Computed values

Compound; Symmetry; Method; Calculated band gap [eV]
KLi5F6; C2/m, monoclinic; HSEsol; 9.53